{"formula": "CoGaAl", "sg": "#10", "xc": "DFT (r2SCAN)", "remark": "the magnetic order is undecided", "magnetization M [Bohr magnetons per atom]": 0.00}
{"formula": "Bi4Se5", "sg": "#164", "xc": "r²SCAN+rVV10", "V/N [Å^3/atom]": 28.7}
{"formula": "Co2Te3", "sg": "#148", "xc": "r²SCAN+rVV10", "magnetization M [Bohr magnetons per atom]": 0.00}
{"formula": "Y4Co3IO14", "sg": "#166", "xc": "r²SCAN+U", "shear elastic modulus [GPa]": 86, "elastic modulus (E) [GPa]": 220}
{"formula": "bismuth trioxide", "sg": "#148", "xc": "DFT (r2SCAN)", "ρ_calc [g/cm3]": 4.86, "decomposition energy ΔEd (compound minus competing phases) [meV/atom]": 174, "cohesive energy [eV/atom]": 3.73, "observed": "Bi2O3 (monoclinic, P21/c): cohesive energy 3.573 eV per atom (0 K); Bi2O3 (α (bismite), P21/c): density 9.371 g/cm³ (298 K, X-ray density)"}
{"formula": "Zn2NiPtS4", "sg": "#102", "xc": "r²SCAN+rVV10", "E_f [eV/atom]": -0.66}
{"formula": "LuYCo2C2(001) slab", "sg": "#132", "xc": "DFT (r2SCAN)", "electron work function [eV]": 4.68}
{"formula": "Al2RhSe5", "sg": "#12", "xc": "r²SCAN+rVV10", "E_f [eV/atom]": -0.79}
{"formula": "CaZrWN4", "sg": "#62", "xc": "DFT (r2SCAN)", "magnetization M [Bohr magnetons per atom]": 0.00}
{"formula": "FeIrO3", "sg": "#194", "case": "element: Fe", "xc": "PBEsol+U+V", "mean Hubbard parameter U from linear-response calculations [eV]": 6.42, "mean extended Hubbard parameter V for metal–ligand pairs (linear response) [eV]": 1.20, "d-orbital contribution to the valence band maximum from PBEsol+U+V [%]": 53}
{"formula": "Y2FeS4", "sg": "#227", "xc": "r²SCAN+rVV10", "E_f [eV/atom]": -1.80}
{"formula": "Zn4BeO5", "sg": "#33", "xc": "DFT (r2SCAN)", "ρ_calc [g/cm3]": 5.50, "decomposition energy ΔEd (compound minus competing phases) [meV/atom]": 21, "cohesive energy [eV/atom]": 4.27}